ZnInAlSnN<sub>4</sub> (#7), N vacancy
functional: the study of a defect in DD-RSH-CAM (with r2SCAN+rVV10's lattice and size correction)
energy distance from the anion vacancy's deepest charge transition level to the closer band edge with the DD-RSH-CAM hybrid functional: 0.44 eV